First-principles data

* gaseous NbO(NH2), name: amidooxoniobium: ωB97M-V//ωB97X-D3(BJ) ground-state spin multiplicity (2S + 1) 3
* gaseous Ni(tmeda)Cl2, tmeda: tetramethylethylenediamine: ωB97M-V//ωB97X-D3(BJ) spin multiplicity of the ground state 3
* gaseous GeCl2: ωB97M-V//PBE0-D3(BJ) ground-state multiplicity 1
* gaseous IrCp(OH2)⁺, cation of: aqua(cyclopentadienyl)iridium: ωB97M-V//ωB97X-D3(BJ) ground-state spin multiplicity (2S + 1) 2
* gaseous ReOF4⁺, cation of: tetrafluorooxorhenium: ωB97M-V//ωB97X-D3(BJ) ground-state spin multiplicity (2S + 1) 1
* gaseous PtF4, name: platinum tetrafluoride: ωB97M-V//ωB97X-D3(BJ) ground-state spin multiplicity (2S + 1) 3
* gaseous WFCl3⁺, cation of: trichlorofluorotungsten: ωB97M-V//ωB97X-D3(BJ) ground-state spin multiplicity (2S + 1) 2
* gaseous W(O)Me⁻, anion of: methyloxotungsten: ωB97M-V//ωB97X-D3(BJ) ground-state spin multiplicity (2S + 1) 3
* gaseous WOBr3: ωB97M-V//PBE0-D3(BJ) ground-state multiplicity 2
* gaseous TiFCl⁺, cation of: chlorofluorotitanium: ωB97M-V//ωB97X-D3(BJ) ground-state spin multiplicity (2S + 1) 2
* gaseous IrClBr3⁻, anion of: tribromochloroiridium: ωB97M-V//ωB97X-D3(BJ) ground-state spin multiplicity (2S + 1) 3
* gaseous Ir(CO)3: ωB97M-V//PBE0-D3(BJ) ground-state multiplicity 2
* gaseous SiCpF, name: (cyclopentadienyl)fluorosilicon: ωB97M-V//ωB97X-D3(BJ) ground-state spin multiplicity (2S + 1) 1
* gaseous PHCl⁻, anion of: chlorohydridophosphorus: ωB97M-V//ωB97X-D3(BJ) ground-state spin multiplicity (2S + 1) 1
* gaseous WF2Cl⁻, anion of: chlorodifluorotungsten: ωB97M-V//ωB97X-D3(BJ) ground-state spin multiplicity (2S + 1) 3
* gaseous RuF⁻, anion of: ruthenium monofluoride: ωB97M-V//ωB97X-D3(BJ) ground-state spin multiplicity (2S + 1) 5
* gaseous MoClBr⁻, anion of: bromochloromolybdenum: ωB97M-V//ωB97X-D3(BJ) ground-state spin multiplicity (2S + 1) 6
* gaseous YMe2⁺, cation of: dimethylyttrium: ωB97M-V//ωB97X-D3(BJ) ground-state spin multiplicity (2S + 1) 1
* gaseous FeCl(CO)⁺, cation of: carbonylchloroiron: ωB97M-V//ωB97X-D3(BJ) ground-state spin multiplicity (2S + 1) 5
* gaseous RuOI2, name: diiodooxoruthenium: ωB97M-V//ωB97X-D3(BJ) (remark: a ground state's spin is unsure) ground-state spin multiplicity (2S + 1) 1
* gaseous Mo(CO)3⁻, anion of: tricarbonylmolybdenum: ωB97M-V//ωB97X-D3(BJ) ground-state spin multiplicity (2S + 1) 2
* gaseous WH2Cl3⁻, anion of: trichlorodihydridotungsten: ωB97M-V//ωB97X-D3(BJ) ground-state spin multiplicity (2S + 1) 3
* gaseous CrOF2, name: difluorooxochromium: ωB97M-V//ωB97X-D3(BJ) ground-state spin multiplicity (2S + 1) 3
* gaseous Ta(NEt2)2, name: bis(diethylamido)tantalum: ωB97M-V//ωB97X-D3(BJ) ground-state spin multiplicity (2S + 1) 2